formula	symmetry	case	functional	remark	substitution energy [eV]
GeSb$_{2}$S$_{4}$	R3m	titanium atom occupying an antimony lattice site (site 1 of 2), substituted fraction x = 1/8	rev-vdW-DF2	-	-2.48
SnSi$_{2}$O$_{6}$	C2	aluminum atom occupying a tin lattice site, substituted fraction x = 1/4	DFT-LDA	doubtful: it includes the strain energy of another functional's geometry	-2.05
ordered BiTe$_{0.5}$Se$_{0.5}$	P3m1	sulfur atom occupying a tellurium lattice site (site 3 of 3), substituted fraction x = 1/9	PBEsol+D3(BJ)	doubtful: it includes the strain energy of another functional's geometry	-0.46
AuInTe$_{2}$	R3m	silver atom occupying a gold lattice site, substituted fraction x = 1/7	MACE-MPA-0 (machine-learned potential)	-	-0.10
InBP2	R3m	Ti substituting for In, 1 in 7	DFT (PBEsol)	-	-2.60
LiAg$_{2}$Ga	Fm-3m	palladium atom occupying a silver lattice site, substituted fraction x = 1/16	vdW-DF-C09	doubtful: it includes the strain energy of another functional's geometry	-0.81
ordered Sc$_{0.75}$In$_{0.25}$N	Fmmm	carbon atom occupying a nitrogen lattice site (site 2 of 3), substituted fraction x = 1/16	SevenNet-l3i5 (machine-learned potential)	-	2.52
ordered Mg$_{0.5}$Zn$_{0.5}$O	R-3m	chlorine atom occupying an oxygen lattice site, biaxial ε$_{∥}$ = +2.4% in (0001) ({111} in cubic indices), 1/14 substitution	DFT (PBEsol)	-	4.60
YAuO$_{2}$	P6$_{3}$/mmc	fluorine atom occupying an oxygen lattice site, -1.5% biaxial strain in the (0001) plane, 1/16 doping	DFT (PBEsol)	doubtful: it includes the strain energy of another functional's geometry	1.01
TiSnSe$_{4}$	P3m1	aluminum atom occupying a tin lattice site, substituted fraction x = 1/4	r2SCAN+rVV10	doubtful: it includes the strain energy of another functional's geometry	-0.81
SnGe$_{2}$N$_{4}$	Imma	carbon atom occupying a nitrogen lattice site (next to 3 Ge and 1 Sn), substituted fraction x = 1/16	r2SCAN meta-GGA	doubtful: it includes the strain energy of another functional's geometry	2.97
ordered In$_{0.5}$Al$_{0.5}$P$_{0.5}$As$_{0.5}$	P3m1	gallium atom occupying an aluminum lattice site (site 1 of 3), substituted fraction x = 1/9	PET-OMAD-S+D3(BJ) (machine-learned potential)	-	0.24